crystal, system, theory, remark, result
gaseous Rh(CH2CHCH2)(SiH2Cl)Cl(CO)2, -, ωB97X-D3(BJ), -, permanent electric dipole moment (μ) 3.68 D
gaseous PMe2(NEtMe), name: (ethylmethylamino)dimethylphosphine, ωB97M-V without VV10//ωB97X-D3(BJ), -, magnitude of the dipole moment 1.29 D
gaseous Sc(NH2)(OEt)2, name: amidodiethoxoscandium, ωB97M-V without VV10//ωB97X-D3(BJ), -, magnitude of the dipole moment 0.78 D
gaseous IrH(GeH3)(acac)(CO), acac: acetylacetonate, ωB97X-D3(BJ), -, permanent electric dipole moment (μ) 4.21 D
gaseous Zr(NHtBu)(OMe)3, name: (tert-butylamido)trimethoxozirconium, ωB97M-V without VV10//ωB97X-D3(BJ), -, magnitude of the dipole moment 0.15 D
gaseous Al(C2H5)(OH)2, -, ωB97X-D3(BJ), -, permanent electric dipole moment (μ) 1.42 D
gaseous PdCl2(tmeda), name: dichloro(tetramethylethylenediamine)palladium, ωB97M-V without VV10//ωB97X-D3(BJ), -, magnitude of the dipole moment 11.29 D
gaseous V(S2CNEt2)3, "from the crystal structure (P21/c, Z = 4, primitive cell)", rev-vdW-DF2, -, net dipole moment 1.11 D; d_avg(V–S) 2.429 Å
gaseous P(NHMe)3, name: tris(methylamino)phosphine, ωB97M-V without VV10//ωB97X-D3(BJ), -, magnitude of the dipole moment 1.34 D
gaseous MnHCp, -, ωB97X-D3(BJ), -, permanent electric dipole moment (μ) 1.48 D
gaseous Co(OH)(CO)2, -, ωB97X-D3(BJ), -, permanent electric dipole moment (μ) 2.52 D
gaseous Sn(CH3S)Cl, -, ωB97X-D3(BJ), -, permanent electric dipole moment (μ) 1.08 D
gaseous Gd(C9H19N2)(C5Me5)2 (C9H19N2 has SMILES CCC(=NC(C)C)[N-]C(C)C), "from the solid, SG P21/c, 4 formula units in the primitive cell, packing transferred from the Y analogue (hypothetical)", rev-vdW-DF2, -, net dipole moment 1.62 D; d_avg(Gd–N) 2.390 Å; d_avg(Gd–C) 2.717 Å
gaseous Hf(SiH3)(NMe2)3, name: tris(dimethylamido)(silyl)hafnium, ωB97M-V without VV10//ωB97X-D3(BJ), -, magnitude of the dipole moment 3.82 D
gaseous Mn(HCOO)Cp, -, ωB97X-D3(BJ), -, permanent electric dipole moment (μ) 0.43 D
gaseous TaH2(HCOO)Cp2, -, ωB97X-D3(BJ), -, permanent electric dipole moment (μ) 3.63 D
gaseous LaH(OiPr)2, name: hydridodiisopropoxolanthanum, ωB97M-V without VV10//ωB97X-D3(BJ), -, magnitude of the dipole moment 4.44 D
"gaseous TiZr(C5H11NO2)3(C3H7O)2 (C5H11NO2 has SMILES CN(CC[O-])CC[O-], C3H7O has SMILES CCC[O-])", "derived from the crystal (space group C2/c, 4 formula units per primitive cell), ordered approximation to a disordered crystal", rev-vdW-DF2, -, net dipole moment 3.19 D; d_avg(Ti–O) 1.944 Å; d_avg(Zr–O) 2.109 Å; d_avg(Ti–N) 2.389 Å; d_avg(Zr–N) 2.442 Å; mean bridged Ti-Zr distance 3.470 Å
gaseous Pt(MeCp)(CH3)2(OH), -, ωB97X-D3(BJ), -, permanent electric dipole moment (μ) 2.87 D
gaseous Ga(CH3)I2, -, ωB97X-D3(BJ), -, permanent electric dipole moment (μ) 2.18 D
gaseous Rh(CH2CHCHCH2)(CH3C(O)O), -, ωB97X-D3(BJ), -, permanent electric dipole moment (μ) 1.46 D
gaseous CrCp(CO)2(NO), name: dicarbonyl(cyclopentadienyl)(nitrosyl)chromium, ωB97M-V without VV10//ωB97X-D3(BJ), -, magnitude of the dipole moment 2.93 D
gaseous Ta(CH3S)(CH3)3Cl, -, ωB97X-D3(BJ), -, permanent electric dipole moment (μ) 2.49 D
gaseous SiI2(CH2CH3)2, -, ωB97X-D3(BJ), -, permanent electric dipole moment (μ) 2.38 D
gaseous Nb(NH2NH)(CO)4, -, ωB97X-D3(BJ), -, permanent electric dipole moment (μ) 5.88 D
gaseous MoH(BH2NC(CH3)3)((CH3)3CN)Cl2, -, ωB97X-D3(BJ), "a species has a lower, rearranged form", permanent electric dipole moment (μ) 4.75 D
gaseous GeH3SiHF2, -, ωB97X-D3(BJ), -, permanent electric dipole moment (μ) 1.62 D
gaseous Fe(C8H13SeSi)(C5H5) (C8H13SeSi has SMILES C[Si](C)(C)[Se]c1ccc[cH-]1), "from the crystal with space group Pnma, 4 formula units per primitive cell", rev-vdW-DF2, -, net dipole moment 1.58 D; minimum harmonic wave number 18 cm-1; d_avg(Fe–C) 2.032 Å
gaseous RuO(NH2)2F2, -, ωB97X-D3(BJ), -, permanent electric dipole moment (μ) 2.12 D
gaseous Ho(O2CtBu)3, "from the crystal with space group P63/m, an ordered model of a disordered crystal", rev-vdW-DF2, -, net dipole moment 0.32 D; minimum harmonic wave number 6 cm-1
gaseous Cr(CO)5(N2), name: pentacarbonyl(dinitrogen)chromium, ωB97M-V without VV10//ωB97X-D3(BJ), -, magnitude of the dipole moment 1.60 D
gaseous Rh(CH2CHCHCH2)(CH3CH2O), -, ωB97X-D3(BJ), -, permanent electric dipole moment (μ) 2.28 D